Computed values

formula & symmetry & system & functional & result \\
\hline
NaBaAlWO6 & F-43m & (110) surface & r²SCAN & VBM depth below vacuum 6.32 eV \\
Pt$_8$PSe$_7$ & R3m & - & r²SCAN & formation energy per atom -0.35 eV per atom \\
ordered Mg$_{4.5}$Hg$_{0.5}$Al$_2$Se$_8$ & C2 & - & derived from HSE06, and from the study of doping limits (r2SCAN, against HSE06's band edges) & width of the Fermi-level window between the doping limits 0.64 eV \\
NdNiGe & Pnma & - & GGA-PBEsol & calculated density 8.31 g cm⁻³; DOS at the Fermi level 0.87 per eV per atom \\